Simulation summary

r2SCAN meta-GGA run on Cr₃SnN [P4̄m2] finished: zero point swelling = 0.70 % of volume, volume at 300 K = 14.05 Å³/atom, density at 300 K = 6.82 g/cm³, static bulk modulus = 112 GPa, bulk modulus at 0 K = 110 GPa, bulk modulus at 300 K = 108 GPa